Simulation summary

crystal & theory & remark & result & experimental value \\
\hline
cubic LaCd(111) on top of monoclinic Nb2O5(100) & r2SCAN+rVV10 & - & shortest distance across 2.31 Å; interface dipole -2.40 eV & - \\
Pm-3m BaNbO3(100) on Pm-3m Mg3NF3(100) & r2SCAN+rVV10 & this method failed a lab check: work of separation & work of separation 3.02 J/m² & - \\
Ti5Ge3 on a Ge(001) substrate & DFT (r2SCAN) & - & interface energy 0.96 J/m² & - \\
MoSi-ended Mo5Si3(110) covered by In(101) & r2SCAN+rVV10 & - & work of separation 2.46 J/m²; work of adhesion (at most twice the metal's surface energy) 1.03 J/m²; contact angle 0 degrees; spacing 2.14 Å & - \\
WSi2N4 on SnSe2 & HSE06 with r2SCAN's spin-orbit shift & unreliable, as it has next to no gap & calculated lower sheet's gap 1.452 eV; calculated upper sheet's gap 2.730 eV & - \\
diamond-type C(110) covered by W(110) & r2SCAN+rVV10 & this method failed its lab check & work of separation 5.70 J/m²; work of adhesion (at most twice the metal's surface energy) 5.70 J/m²; contact angle 63 degrees & W on C (graphite): work of adhesion = 0.014 J/m² (in dry N2, not clean surfaces in vacuum; DMT contact model, AFM colloidal probe pull-off) \\
Pm-3m ScPd3(110) on Pnma MoO3(100) & r2SCAN+rVV10 & this method failed a lab check: work of separation & work of separation 2.00 J/m² & - \\
trigonal Co2AlSi2(01-11) on top of orthorhombic Na2PtO2(001) & r2SCAN+rVV10 & this method failed a lab check: work of separation & work of separation 0.83 J/m² & - \\
interface between largely disordered LuRh and a-HfO2, interfacial oxygen 4.5 nm⁻² & DFT (r2SCAN) & a learned potential made the glass & work function of the parted electrode 3.833 eV & - \\
perovskite LaLuO3(100)/cubic ZnGa2O4(110) junction & r2SCAN+rVV10 with HSE06 band edges & - & valence offset (film less substrate) 0.14 eV; conduction offset (film less substrate) 2.28 eV & - \\
tetragonal WSi2(001) on top of tetragonal AlInAs2(100) [zincblende (110)] & r2SCAN+rVV10 & - & shortest distance across 2.34 Å; interface dipole -0.07 eV & - \\
trigonal Sb2Te(0001) on top of rhombohedral Bi2Se3(0001) & r2SCAN+rVV10 & - & shortest distance across 3.58 Å; interface dipole -0.70 eV & - \\